Bi$_2$Sb$_2$Se$_3$Te$_3$(010) in C2/m, monoclinic, 8.4 Å film; DFT-PBEsol; electron affinity (EA) 4.14 eV